DFT results

With SevenNet-0 (machine-learned potential), we obtain for SrCu2O4 in I41/a a G_VRH of 34.35 GPa, a Young's modulus (Voigt–Reuss–Hill average) of 93.06 GPa, an elastic tensor component C11 of 135.7 GPa, an elastic tensor component C12 of 68.18 GPa, an elastic tensor component C13 of 87.84 GPa and an elastic tensor component C33 of 255.5 GPa. Calculations on SiSe in C2/m with rVV10 yield a density of electronic states g(E) within roughly 0.2 eV on either side of the Fermi level of 0.065 states/eV per atom.